Q: What does HSE06 give for BaV13O18 (barium vanadium oxide) (R-3)?
A: The net magnetization is 0.00 μB per atom.

Q: What does r²SCAN give for In2MoO5 (Cc)?
A: The net magnetization is 0.00 μB per atom.

Task: estimate the r²SCAN+rVV10 result for PtTe (platinum telluride) (P63/mmc).
Answer: net magnetization 0.00 μB per atom

Task: estimate the r²SCAN result for Fe2OSe2 (Imm2).
Answer: net magnetization 0.00 μB per atom